formula & space group & functional & frequency of the strongest IR mode [cm-1] & intensity of the strongest infrared line [km/mol] & sum of infrared (IR) band intensities [km/mol] & highest infrared-active longitudinal optical mode frequency [cm-1] \\
\hline
Rb₂SrV₄O₁₂ & P4/nbm, No. 125 & DFT (r2SCAN) & 838 & 8696 & 14262 & 1026 \\
Ca(NH₂)₂ & P2₁/c, No. 14 & DFT (r2SCAN) & 259 & 425 & 1731 & 3485 \\
Cs2AgInCl6 double perovskite & Fm-3m & r2SCAN+rVV10 and r2SCAN & 263 & 738 & 1356 & 290 \\
BaZnSnF₆ & P3, No. 143 & DFT (r2SCAN) & 61 & 763 & 2392 & 471 \\
Mg₃MoN₄ & C2/m, No. 12 & DFT (r2SCAN) & 669 & 1656 & 8821 & 916 \\
Ca₃ZnMnO₆ & R3̄c, No. 167 & r2SCAN+U and HSE06 & 290 & 1601 & 8566 & 691 \\
Y₂FeCrO₆ & P2₁/c, No. 14 & r2SCAN+U and HSE06 & 413 & 1132 & 9682 & 697 \\
3R-InSe & - & r2SCAN+rVV10 and r2SCAN & 176 & 226 & 269 & 228 \\
MgTa₂O₆ & P321, No. 150 & DFT (r2SCAN) & 283 & 1589 & 13222 & 854 \\
SrAg₂V₄O₁₂ & P4/nbm, No. 125 & DFT (r2SCAN) & 763 & 8667 & 15552 & 965 \\
AgAlGeSe4 & I-4 & r2SCAN+rVV10 and r2SCAN & 365 & 573 & 1528 & 383 \\
Cs₂Ni(NO₃)₄ & P1̄, No. 2 & r2SCAN+U and HSE06 & 1327 & 1342 & 7354 & 1565 \\